Compound; Space group; System; Functional; Result; lab value
SiO2; C2/c; +1.6% axial strain along [001] at fixed cross-section; PW91; electron effective mass m* 0.55 m_0; SiO2 (amorphous): electron mass 0.5 m_e (film, tunnelling effective mass, thermally grown thin oxide, Fowler-Nordheim tunnelling)
ScBiAl2O6; R3; -; PBE; B0 154 GPa; -